formula; space group; system; experiment; functional; remark; result
reaction in water from reactants H2SO4 and Si(OH)(NHSiH3)3 to products SiH3(NH2) and Si(OH)(NHSiH3)2(OS(O)2(OH)); -; undissociated molecules at 1 mol/L in pure water, no explicit solvent; -; LC-ωPBE-D3(BJ)/SMD//B3LYP-D4; checked against only a few measurements; Gibbs energy of reaction at 25 °C -54.6 kJ/mol
interstitial O at the (101) twin boundary in MnP-type NiSi; -; 0.99 solute atoms per nm²; -; LAK + Landauer transport; "the same calculation in r2SCAN missed its lab check on pure metals' clean boundaries; a lower structure may exist; may not be converged"; "specific resistance added to the clean boundary's 0.35 fΩ m²; specific resistance 2.11 fΩ m²; mean electron reflection probability 56.6 %; Landauer conductance per area 0.2686 ×10¹⁵ S/m²"
SiH4 adsorbed on Si(111), with one H on each top Si atom; -; coverage 0.87 per nm², intact; -; HSE06-D3//r2SCAN+rVV10; not checked against measurements; adsorption energy (negative if bound) -0.21 eV
wurtzite AlN; P63mc; Y on Al's site; -; r2SCAN with HSE06 band edges + a polaron self-interaction correction; "less sure for a partly filled d or f shell; the host's gap may be too narrow"; "transition level above valence band (+1/0) 0.48 eV; transition level below conduction band (+1/0) 5.12 eV"
InGaZnO4 (amorphous, quench rate = 3 K/ps); -; "Zn atom (bonded to 4 O; 3.64 Å from the defect) at an O vacancy holding one H (charge -1; as H on metal; the missing O was bonded to 2 In and 1 Zn; nearest metals In at 1.8 Å, In at 1.8 Å, Zn at 2.0 Å, Ga at 3.0 Å and Ga at 3.4 Å)"; -; r2SCAN; "not checked against measurements; a learned potential made the glass; metals trap two of the electrons, and in HSE06 such forms are almost never as stable as charge +1; without the cell's charged background, about 0.2 eV higher per unit of positive charge; with the core hole its sign may differ"; "initial-state Zn 1s binding-energy shift (relative to its element's mean in the defect-free film) 0.15 eV; initial-state Zn 1s binding-energy shift (relative to the same atom without the defect) -0.37 eV"
zirconium disilicide; Cmcm, No. 63; (021) surface plane, outer planes as cut: Si/Si/Si/Zr at depths of 0.0/0.9/1.3/2.0 Å, axes: 3.7 × 14.8 × 3.7 Å; ZrSi2 (Cmcm): work function = 3.95 eV; rev-vdW-DF2; "not checked against measurements; the surface reconstructs far from this termination"; work function 4.65 eV
aqueous cleavage of the Si-O bond of Si(CH3)3-OSi(CH3)2(OSi(CH3)3) by acid hydrolysis with H3O⁺; -; 3 further explicit waters, etchant at 1 mol/L, direct path with no adduct; -; PBE0-D3(BJ)/SMD//B3LYP-D4; "this method missed its lab check; probably too high, as the hydronium must stay beside the bond"; "Gibbs energy barrier at 25 °C (largest rise from the reactants or any minimum reached first) 92.1 kJ/mol; log10 of the Eyring rate per bond in s⁻¹ (25 °C, 1 mol/L of etchant) -3.3"
reaction MoO(acac)2(OH)* → MoO(acac)2* + OH* on Mo(321); -; acac: acetylacetonate; -; RPBE//rev-vdW-DF2; this method puts whole depositions too far uphill; reaction energy (each species adsorbed separately) -0.63 eV
carbon; Fd-3m, No. 227; in uniaxial strain normal to (111), lateral lattice held; -; r2SCAN; -; longitudinal modulus (at small strain) 1240 GPa
gas-phase dissociation AuCl(CNMe) → Au(CNMe) + Cl; -; CNMe: methyl isocyanide; -; PBE0-D3(BJ)//ωB97X-D3(BJ); not checked against measurements; bond dissociation energy at 0 K 4.80 eV
gas-phase EI fragmentation pathway MoH(CO) + e⁻ → Mo(CO) + H⁺ + 2e⁻; -; -; -; B2GP-PLYP-D3(BJ)//ωB97X-D3(BJ); not checked against measurements; thermochemical threshold energy at 0 K 16.39 eV
Fe atom adsorbed on free-standing defective graphene with a tetravacancy, one C and its first-neighbour shell being absent; -; -; -; r2SCAN+rVV10; this method missed its lab check; "binding energy (at its deepest site, against the free atom, positive if bound) 4.03 eV; energy relative to bulk Fe (at its deepest site) 0.86 eV; energy relative to an adatom on the pristine sheet (at its deepest site) -3.37 eV"
amorphous In-Ga-Zn oxide (In:Ga:Zn = 5:1:6); -; "In atom (neighbours O at 2.12, 2.14, 2.17, 2.27, 2.33 and 2.41 Å; nearest metal Zn at 3.02 Å), defect-free, quenched sample 4"; -; r2SCAN ΔSCF; "not checked against measurements; a learned potential made the glass"; core-level In 3d binding-energy shift (relative to its element's mean in the defect-free film) 0.04 eV
Ge_Al at the 180° domain wall parallel to (21-30) in hexagonal wurtzite AlN; -; an IDB* with a kink every 2½ cells, whose step moves those kinks, charge +1, one defect per 82 Å² of wall; -; r2SCAN+rVV10; not checked against measurements; barrier for the same area of wall without the defect 1.025 eV
otherwise H-saturated Ge(110) surface; -; band of the bend of GeH bonded to three Ge (2 modes per cell) at the reacting site before the step AsH3(g) → AsH2* + H* (at two bonded surface atoms (bare Ge and bare Ge)), 1.4 nm² cell; -; PBEsol; -; harmonic wavenumber (intensity-weighted mean) 545 cm-1
amorphous HfO2 with 6.7 OH per nm²; -; "reaction [C4H9O3P]H* + MoO2Cl2 → [C4H9O3P]MoOCl2(OH)* at a full inhibitor layer of butylphosphonic acid (bound by BuPO3H2 + OH* → PC4H10O3* + H2O; 3.3 per nm²), less one molecule per cell,, 1.19 nm² cell, gas at 10 Pa"; -; transition-state theory on r2SCAN+rVV10; "not checked against measurements; one patch of a glass that a learned potential made; the product can fall back, so it assumes a further step that takes 1 s; with estimated vibrations"; "log10 of the net rate per site in s⁻¹, ignoring competing reactions (250 °C) -5.6; log10 of the net rate per site in s⁻¹, ignoring competing reactions (400 °C) -7.4; log10 of the net rate per site in s⁻¹, ignoring competing reactions (550 °C) -8.5"
freestanding (-101)-oriented monoclinic Hf0.5Zr0.5O2 (P21/c) thin film with a thickness of 8 cation layers; -; Hf and Zr in alternate planes, with 1 HCl taken up on each face per 35 Å² cell; -; r2SCAN+rVV10; "not checked against measurements; sensitive to the arrangement of H"; "magnitude of the difference between its faces' vacuum levels 0.00 eV; change in ionisation energy from the bare film (from the bulk band edge, mean of both faces) 1.41 eV"
SiC; F-43m; in shear on (111) along [1-10], other stresses relaxed; -; r2SCAN; -; stiffness of the softest long-wavelength acoustic wave (at 31.5% shear strain) 23.3 GPa
trigonal Te; P3121; interstitial P, with the pure elements as reservoirs; -; rev-vdW-DF2 with HSE06 band edges; "an unsure finite-size correction; a lower state may be missing; not checked against measurements"; "formation energy with Fermi level in mid gap 1.80 eV; most stable charge with Fermi level in mid gap 1 e"
wurtzite AlN with Mg on 8.33% of the cation sites and Ti on 8.33% of the cation sites; -; (0001) film at +1% biaxial strain, one quasi-random Al40Mg4Ti4N48 cell; -; r2SCAN+rVV10; -; "volume per cation site 21.61 Å³; c/a ratio 1.554; mean internal parameter u 0.3884; mean in-plane stress (positive if tensile) 4.1 GPa"
gas-phase reaction SiCl3I → SiCl3 + I; -; -; -; optB88-vdW//PBE0-D3(BJ); -; reaction enthalpy at 298 K 278.1 kJ/mol
dissociative (e,2e) ionization of gas-phase SbH2(SiH3) to SiH3⁺ and neutral SbH2; -; -; -; PBE0-D3(BJ)//ωB97X-D3(BJ); not checked against measurements; thermochemical threshold energy at 0 K 10.66 eV
hydroxylated wurtzite ZnO(0001), OH_br density = 5.6 nm⁻² (br = bridging); -; reaction O-H* + ZnMe2 → O-ZnMe* + CH4 (first ligand exchange), 1.08 nm² cell; -; ωB97M-V//r2SCAN+rVV10; "not checked against measurements; the polar slab has an unscreened field"; "adsorption energy before reaction (negative if bound) -1.01 eV; reaction energy (from the separated reactants to the separated products) -1.20 eV; reaction energy (from the separated reactants to the adsorbed products, before desorption) -1.45 eV; desorption energy of the gaseous product 0.25 eV"
aqueous conversion of [Si(C2H3O2)(OH)3] (tetrahedral, singlet, ligand bound by 1 carboxyl O) to [Si(C2H3O2)(OH)3(H2O)] (trigonal bipyramidal, singlet, ligand bound by 1 carboxyl O); -; "balanced by liquid water; ligand, in any protonation state: acetate"; -; LC-ωPBE-D3(BJ)/SMD//B3LYP-D4 with no outer waters; not checked against measurements; standard Gibbs energy change at 25 °C 39.4 kJ/mol
bare MgO(100); -; "Cl atom (bonded to Si; one of 3 alike) of intact adsorbed Si2Cl6, coverage 0.71 per nm²"; -; PBEsol ΔSCF on r2SCAN+rVV10 geometries; "its lab check passed, but had no case like this; a bond of the surface opens"; core-level Cl 2p3/2 binding energy (from the vacuum level of the adsorbate-free surface, calibrated to one measured line) 204.31 eV
one tantalum atom on an unsupported, defect-free monolayer of 1T-ZrS2; -; -; -; RPBE on r2SCAN+rVV10 geometries; "the same calculation in r2SCAN+rVV10 missed its lab check; may not be converged"; "binding energy (at its deepest site, against the free atom, positive if bound) 5.33 eV; energy relative to the free atom (at the transition state for passing through) -3.65 eV"
dissociation of adsorbed SiH3OC(CH3)(CHC(CH3)(O)) into adsorbed SiH2OC(CH3)(CHC(CH3)(O)) and an adsorbed H atom on the (211) surface of Ir; -; -; -; rev-vdW-DF2; "this method missed its lab check; it probably has a faster way to split; the saddle is mainly another motion than the bond's breaking"; energy of the transition state relative to the gas-phase reactant -2.61 eV
D022 TaPd3; I4/mmm; r2SCAN structure; -; PBEsol; -; mean Fermi velocity 6.00 ×10⁵ m/s
anatase (TiO2)_8 containing 7 substitutional Ge at Ti positions; -; one quasi-random cell, stress-free, space group P-42m; -; r2SCAN+rVV10; not checked against measurements; "share of O in the valence band edge 0.97; share of Ge in the conduction band edge 0.58; share of O in the conduction band edge 0.40"
an isolated pair of neutral Be and S atoms; -; lowest electronic state found; -; scalar-relativistic r2SCAN; -; "highest occupied orbital energy (0.3 Å apart) -8.39 eV; highest occupied orbital energy (0.35 Å apart) -8.04 eV; highest occupied orbital energy (0.4 Å apart) -7.60 eV; highest occupied orbital energy (0.45 Å apart) -7.18 eV; highest occupied orbital energy (0.5 Å apart) -6.83 eV; highest occupied orbital energy (0.6 Å apart) -6.30 eV"
amorphous indium gallium zinc oxide with an atomic ratio of In:Ga:Zn = 3:1:2; -; "Zn atom (bonded to 4 O; to 5 O without the defect; 3.61 Å from the defect) at an O vacancy holding one H (charge -1; as H on metal; the missing O was bonded to 2 In, 1 Ga and 1 Zn; nearest metals Zn at 1.9 Å, Ga at 2.0 Å, In at 2.1 Å, In at 2.4 Å and Ga at 3.4 Å)"; -; r2SCAN; "such values missed their lab check; a learned potential made the glass; it may ionize in a larger cell; metals trap two of the electrons, and in HSE06 such forms are almost never as stable as charge +1"; "quadrupole coupling C_Q of ⁶⁷Zn 18.8 MHz; field-gradient asymmetry η 0.35"
stack of MoSe2, WSe2 and WSe2 (bottom to top) in AbA CaC BcB stacking; -; sites lettered from the bottom, anions in capitals, strained to a common lattice; -; optB86b-vdW; not checked against measurements; "lattice constant 3.295 Å; interlayer binding energy (per interface) 24.80 meV/Å²; electrostatic potential step (vacuum above minus below) 142.2 mV; out-of-plane 2D polarization (positive upward) 1.259 pC/m"